DFT results

isolated N2 molecule on a perfect, unsupported InSe monolayer, at the bottom of its well within the hole by HSE06-D3(BJ) on r2SCAN+rVV10 geometries => calculated E_LUMO − E_HOMO at Γ (64 sheet atoms per periodic cell) 2.26 eV
one Cl2 molecule on a free-standing h-BN sheet one atomic layer thick with a hole made by removing 16 atoms in four pyrene-fused rings, its 10 edge atoms each bearing a single H, the relaxed defect's two sides differ, and one is called the upper, dissociated by r2SCAN+rVV10 (remark: bonds of the sheet break open; the molecule pulls one of the sheet's atoms from its place; HCl comes free of the sheet; one such state, which may not be the lowest) => calculated E_LUMO − E_HOMO at Γ (122 sheet atoms per periodic cell) 4.97 eV